DFT results

- Pt1 Se6 Sn1 Ti1 (#149), two-dimensional (2D) nanosheet, 4 layers thick: vdW-DF3-opt2 electron affinity 5.65 eV
- Hf1 S2 Se2 Zr1, two-dimensional (2D) nanosheet: PBEsol electron affinity 5.14 eV
- (001) potassium nitrite surface (#14), film thickness 16.8 Å: HSE12s electron affinity 1.62 eV
- (100) N2 O1 Zr2 surface (#139), film thickness 12.0 Å: HLE16 electron affinity 3.85 eV